Simulation summary

Within PBE, MoSiC$_{2}$ [P6$_{3}$mc] is found to have a DOS near E$_{F}$ (about ±0.4 eV) of 0.433 states/eV per atom. Within PET-OMat-S (machine-learned potential), the point defect H$_{\mathrm{i}}^{0}$ in Si$_{5}$C$_{4}$Ge [Cm] (30-atom cell, from the pure elements) is found to have an E$_{f}$ of 0.91 eV. Sb substituting for Pb (next to 6 S) in Pb3S2Se [P-3m1] (1 in 12) was studied in PBEsol, where its lattice constant a equals 4.240 Å, its c-axis length equals 10.18 Å, its mean dopant–neighbour distance over the 6 closest atoms equals 2.826 Å and its relative change in mean atomic volume equals -0.727 %. The point defect V$_{\mathrm{Al}}^{0}$ in AlCu [P$\bar{6}$m2] (36-atom cell, Cu-rich) was studied in vdW-DF-C09 (remark: doubtful: it includes the strain energy of another functional's geometry), where its E$_{f}$ equals 0.62 eV. scheelite hafnium germanate(001) (5.3 Å film) was studied in r2SCAN (remark: doubtful: it includes the strain energy of another functional's geometry), where its surface energy equals 1.19 J m-2. SnSi3Ge4 [P-43m] was studied in PET-OMat-S (machine-learned potential), where its v$_{t}$ (polycrystal) equals 3.181 km s⁻¹ and its Debye temperature derived from elastic moduli equals 364.5 K. The point defect K$_{\mathrm{Na}}$ in villiaumite (sodium fluoride) (1 in 16) was studied in PBEsol, where its lattice constant a equals 4.698 Å, its mean dopant–neighbour distance over the 6 closest atoms equals 2.477 Å and its relative change in mean atomic volume equals 3.409 %. TaP (tantalum monophosphide) [P$\bar{6}$m2] was studied in PBEsol, where its DOS near E$_{F}$ (about ±0.2 eV) equals 0.147 states/eV per atom. Within PBEsol, a (111) slab of vacancy-ordered double perovskite cesium hexachlorostannate(IV) (11.9 Å film) is found to have a surface energy of 0.07 J m-2. Within PBEsol, CuAu-ordered Ga$_{2}$SbAs [P$\bar{4}$m2] is found to have a volumetric mass density of 5.458 g/cm^3, a mean nearest-neighbour (NN) spacing of 2.523 Å, a mean As–neighbor distance (4 nearest neighbors) of 2.493 Å and a mean Sb–neighbor distance (4 nearest neighbors) of 2.612 Å. Within HSE06, HfZrS4 [P-3m1] is found to have a computed width of the largest electronic gap close to E$_{F}$ of 1.459 eV and a computed ε(lowest unoccupied) − ε(highest occupied) of 1.459 eV. Within PBEsol, SrNi$_{2}$Ge$_{2}$(100) [I4/mmm] (8.3 Å film) is found to have a WF of 3.95 eV. Within HSE06@PBE, SnGeSe$_{2}$ [P2$_{1}$/m] is found to have a computed band gap of 0.98 eV. Within MACE-MPA-0 (machine-learned potential), a sheet of CuC$_{2}$N$_{2}$S$_{2}$ [P$\bar{1}$] (1 layer) (remark: not the ground state; doubtful: it includes the strain energy of another functional's geometry) is found to have a formation energy from the elements of 0.17 eV/atom. Within rSCAN, a (001) film of Sc$_{2}$SnO$_{5}$ (about 10 Å thick (on the ordered crystal's own axes)) is found to have a CBM depth below vacuum of 1.83 eV. A neutral vanadium-on-W antisite in WVSe$_{4}$ [P$\bar{6}$m2] (24-atom cell, from the pure elements) was studied in SevenNet-l3i5 (machine-learned potential) (remark: doubtful: it includes the strain energy of another functional's geometry), where its E$_{f}$ equals -0.54 eV. Sc$_{2}$GaAlO$_{6}$ [R3] was studied in PW91, where its formation energy from the elements equals -3.05 eV/atom. Within PBEsol, B2 ScRu [Pm-3m] (remark: doubtful) is found to have a DOS near E$_{F}$ (about ±0.4 eV) of 0.830 states/eV per atom. The point defect V$_{\mathrm{Hg}}^{0}$ in CdHgSSe [R3m] (28-atom cell, from the pure elements) was studied in r2SCAN (remark: doubtful: it includes the strain energy of another functional's geometry), where its E$_{f}$ equals 2.65 eV. SrCa [P4/mmm] was studied in PBE, where its volumetric mass density equals 2.196 g/cm^3, its mean nearest-neighbour (NN) spacing equals 4.078 Å, its mean Ca–neighbor distance (12 nearest neighbors) equals 4.087 Å and its mean Sr–neighbor distance (12 nearest neighbors) equals 4.087 Å. The point defect Si$_{\mathrm{In}}$ (site 4 of 4) in In$_{4}$Se$_{3}$S [P3m1] (1 in 16) was studied in optB88-vdW (remark: doubtful: the moment doesn't fit the electron count, so bands are partly filled on this k-mesh), where its total magnetic moment per cell equals 0.773 μ_B and its highest spin magnetic moment among all atomic sites equals 0.089 μ_B. InGa$_{2}$N$_{3}$(100) [Cmc2$_{1}$] (9.9 Å film) was studied in revPBE+D3(BJ), where its CBM depth below vacuum equals 4.64 eV. A neutral P vacancy (site 1 of 7) in GaIn6P7 [R3m] (42-atom cell, from the pure elements) was studied in PBEsol (remark: doubtful), where its E$_{f}$ equals 2.32 eV. Within PBE, Sr$_{2}$TiVO$_{6}$ [P4/mmm] (remark: doubtful: the smearing may have much effect on the result) is found to have a net magnetic moment μ of 0.09 μB/atom. FeCo$_{2}$Ni(110) [P4/mmm] (3.5 Å film) was studied in vdW-DF-cx (remark: doubtful: it includes the strain energy of another functional's geometry), where its surface energy equals 2.85 J m-2. Within LDA, B32 NaIn(001) (7.4 Å film) is found to have a DOS near E$_{F}$ (about ±0.2 eV) of 0.656 states/eV per atom. Within r2SCAN, 4H-zinc(II) sulfide(11$\bar{2}$0) (9.5 Å film) is found to have a CBM depth below vacuum of 3.23 eV. As measured, ZnS (phase not stated) has an electron affinity of 3.9 eV (300 K). Within PBEsol, L12 Pd$_{3}$Au [Pm$\bar{3}$m] is found to have an enthalpy of mixing ΔH$_{mix}$ with respect to pure Fm$\bar{3}$m gold and Fm$\bar{3}$m palladium of -27.48 meV/atom. Within PBE, ScInN$_{2}$(010) [C2/m] (6.5 Å film) is found to have a mean nearest-neighbour (NN) spacing of 2.130 Å, a film thickness measured between the outermost atomic centers of 5.037 Å and a separation of the closest pair of atoms of 2.032 Å. Pb$_{4}$S$_{3}$Se [R$\bar{3}$m] was studied in PBEsol, where its lattice constant a equals 4.203 Å and its c-axis length equals 41.17 Å. ZnSnBi$_{2}$ [R3m] was studied in PBE, where its DOS near E$_{F}$ (about ±0.4 eV) equals 0.205 states/eV per atom. AgPb(110) [Pm$\bar{3}$m] (10.4 Å film) was studied in PBE, where its computed band gap equals 0.00 eV.